Simulation summary

When La₆SbP₂S₃ (space group C2/m) is calculated with r2SCAN+rVV10, the La 5d electron count per atom (filled states) is 2.0, the La 4f electron count per atom (filled states) is 0.2, the band center ε_4f − EF of occupied La states is -2.35 eV, the Sb 5s electron count per atom (filled states) is 1.4, the band center ε_5s − EF of occupied Sb states is -9.15 eV and the Sb 5p electron count per atom (filled states) is 3.6.
We ran r²SCAN on Ga₂InLa₈ (space group Immm) and found that its La 5d electron count per atom (filled states) is 2.3, its band center ε_5d − EF of occupied La states is -1.21 eV, its La 4f electron count per atom (filled states) is 0.1, its band center ε_4f − EF of occupied La states is -0.83 eV, its In 5s electron count per atom (filled states) is 1.2 and its band center ε_5s − EF of occupied In states is -5.37 eV.
When TiRhBiO₆ (space group P312) is calculated with r²SCAN, the Bi 6s electron count per atom (filled states) is 1.4, the band center ε_6s − EF of occupied Bi states is -9.09 eV, the Bi 6p electron count per atom (filled states) is 1.1, the band center ε_6p − EF of occupied Bi states is -5.26 eV, the Rh 4d electron count per atom (filled states) is 7.0 and the band center ε_4d − EF of occupied Rh states is -3.15 eV.
When Ir₂RhScB (space group P4/mmm) is calculated with r²SCAN, the Sc 3d electron count per atom (filled states) is 1.7, the band center ε_3d − EF of occupied Sc states is -2.86 eV, the Rh 4d electron count per atom (filled states) is 8.2, the band center ε_4d − EF of occupied Rh states is -3.06 eV, the Ir 5d electron count per atom (filled states) is 7.9 and the band center ε_5d − EF of occupied Ir states is -3.32 eV.
When Zn₂AgF₆ (space group P4₂/mnm) is calculated with r²SCAN, the Ag 4d electron count per atom (filled states) is 9.3, the VBM-referenced center of mass of the occupied Ag 4d partial DOS is -2.37 eV, the Zn 3d electron count per atom (filled states) is 9.9, the VBM-referenced center of mass of the occupied Zn 3d partial DOS is -3.66 eV, the F 2p electron count per atom (filled states) is 5.7 and the VBM-referenced center of mass of the occupied F 2p partial DOS is -3.42 eV.
We ran r²SCAN on In₉ScY₂ (space group P4/mmm) and found that its In 5p electron count per atom (filled states) is 2.0 and its band center ε_5p − EF of occupied In states is -3.26 eV.
We ran r2SCAN+rVV10 on In2ZrBr4Cl2 (space group C2/m) and found that its In 5s electron count per atom (filled states) is 2.0, its VBM-referenced center of mass of the occupied In 5s partial DOS is -2.10 eV, its In 5p electron count per atom (filled states) is 0.7, its Zr 4d electron count per atom (filled states) is 2.5, its Br 4p electron count per atom (filled states) is 5.3 and its VBM-referenced center of mass of the occupied Br 4p partial DOS is -2.20 eV.
When Au₂Sr₈N (space group C2/m) is calculated with r2SCAN+rVV10, the Au 5d electron count per atom (filled states) is 9.9, the band center ε_5d − EF of occupied Au states is -4.83 eV, the N 2p electron count per atom (filled states) is 4.9 and the band center ε_2p − EF of occupied N states is -2.19 eV.
We ran r²SCAN on IrThBC (space group P4/nmm) and found that its Th 6d electron count per atom (filled states) is 2.3, its Th 5f electron count per atom (filled states) is 0.6, its band center ε_5f − EF of occupied Th states is -2.17 eV, its Ir 5d electron count per atom (filled states) is 7.8, its band center ε_5d − EF of occupied Ir states is -3.29 eV and its B 2p electron count per atom (filled states) is 2.4.
When HoPdBi (space group F-43m) is calculated with r²SCAN, the Ho 5d electron count per atom (filled states) is 2.0, the band center ε_5d − EF of occupied Ho states is -2.99 eV, the Pd 4d electron count per atom (filled states) is 9.3, the band center ε_4d − EF of occupied Pd states is -3.95 eV, the Bi 6s electron count per atom (filled states) is 1.6 and the band center ε_6s − EF of occupied Bi states is -11.76 eV.
We ran r2SCAN+rVV10 on SnCuYSe₃ (space group P2₁/m) and found that its Y 4d electron count per atom (filled states) is 1.9, its Cu 3d electron count per atom (filled states) is 9.8, its VBM-referenced center of mass of the occupied Cu 3d partial DOS is -2.11 eV, its Sn 5s electron count per atom (filled states) is 1.9, its VBM-referenced center of mass of the occupied Sn 5s partial DOS is -5.95 eV and its Sn 5p electron count per atom (filled states) is 1.6.
When FeTi₄Ge₃ (space group I4/mcm) is calculated with r²SCAN, the Ge 4p electron count per atom (filled states) is 3.2 and the band center ε_4p − EF of occupied Ge states is -3.44 eV.
We ran r²SCAN on La2Pt4Ge3P (space group P-4m2) and found that its La 5d electron count per atom (filled states) is 2.2, its band center ε_5d − EF of occupied La states is -2.96 eV, its La 4f electron count per atom (filled states) is 0.2, its band center ε_4f − EF of occupied La states is -2.21 eV, its Pt 5d electron count per atom (filled states) is 8.9 and its band center ε_5d − EF of occupied Pt states is -3.96 eV.
When Ni₂La₂SbAs (space group P6̄m2) is calculated with r²SCAN, the La 5d electron count per atom (filled states) is 2.1, the band center ε_5d − EF of occupied La states is -2.64 eV, the La 4f electron count per atom (filled states) is 0.2, the band center ε_4f − EF of occupied La states is -1.79 eV, the Ni 3d electron count per atom (filled states) is 9.0 and the band center ε_3d − EF of occupied Ni states is -1.68 eV.
We ran r²SCAN on Sc3Sb2O2 (space group C2/m) and found that its Sc 3d electron count per atom (filled states) is 1.5, its band center ε_3d − EF of occupied Sc states is -3.60 eV, its Sb 5s electron count per atom (filled states) is 1.7, its band center ε_5s − EF of occupied Sb states is -9.06 eV, its Sb 5p electron count per atom (filled states) is 3.8 and its band center ε_5p − EF of occupied Sb states is -2.16 eV.
We ran r²SCAN on Ti₇Ga₂O₆ (space group C2/m) and found that its O 2p electron count per atom (filled states) is 4.9 and its band center ε_2p − EF of occupied O states is -6.35 eV.